Calculated properties

At the r²SCAN level, monoclinic ZrO2 (space group P2_1/c) shows a mean on-site interatomic force constant (IFC) for Zr of 356 N/m and a mean on-site interatomic force constant (IFC) for O of 212 N/m. At the r²SCAN level, LiInP2O7 (space group P2_1) shows a mean on-site interatomic force constant (IFC) for Li of 57 N/m, a mean on-site interatomic force constant (IFC) for In of 293 N/m, a mean on-site interatomic force constant (IFC) for P of 1027 N/m and a mean on-site interatomic force constant (IFC) for O of 368 N/m. According to r²SCAN, LaSb3O9 (space group Cmcm) has a mean on-site interatomic force constant (IFC) for La of 149 N/m, a mean on-site interatomic force constant (IFC) for Sb of 587 N/m and a mean on-site interatomic force constant (IFC) for O of 241 N/m. At the r²SCAN level, D019 Co3Pt shows a mean on-site interatomic force constant (IFC) for Co of 162 N/m and a mean on-site interatomic force constant (IFC) for Pt of 218 N/m. At the r²SCAN level, Sr3Cu2Zn2As4 (space group P-3m1) shows a mean on-site interatomic force constant (IFC) for Sr of 75 N/m, a mean on-site interatomic force constant (IFC) for Cu of 76 N/m, a mean on-site interatomic force constant (IFC) for Zn of 71 N/m and a mean on-site interatomic force constant (IFC) for As of 114 N/m. At the r²SCAN level, ZnIrTaO6 (space group P4_2nm) shows a mean on-site interatomic force constant (IFC) for Zn of 130 N/m, a mean on-site interatomic force constant (IFC) for Ir of 684 N/m, a mean on-site interatomic force constant (IFC) for Ta of 350 N/m and a mean on-site interatomic force constant (IFC) for O of 227 N/m. At the r2SCAN+rVV10 level, Th3P4-type Th3As4 shows a mean on-site interatomic force constant (IFC) for Th of 144 N/m and a mean on-site interatomic force constant (IFC) for As of 113 N/m. According to r²SCAN, Ca2(CN2)F2 (space group P-3m1) has a mean on-site interatomic force constant (IFC) for Ca of 134 N/m, a mean on-site interatomic force constant (IFC) for C of 872 N/m, a mean on-site interatomic force constant (IFC) for N of 493 N/m and a mean on-site interatomic force constant (IFC) for F of 93 N/m.